Computed values

| Formula | System | Method | Remark | Resonant phonon-scattering frequency [THz] |
|---|---|---|---|---|
| 4H-SiC | Ga$_\text{Si}$, 4H host, defect with net charge -1 on the hexagonal silicon lattice site | HSE06 (partly with r2SCAN force constants) + T-matrix | not checked against measurements; the defect's scattering is probably a little low; a weak resonance can come from the cell's size; from a small supercell, whose images affect the defect strongly | 5.9 |